Simulation summary

crystal & symmetry & functional & average volume of lutetium atoms by Bader partitioning [Å^3] & average volume of protactinium atoms by Bader partitioning [Å^3] & average volume of oxygen atoms by Bader partitioning [Å^3] \\
\hline
tetragonal LuPaO4 & P4/mmm, no. 123 & r2SCAN meta-GGA & 11.4 & 14.8 & 12.3 \\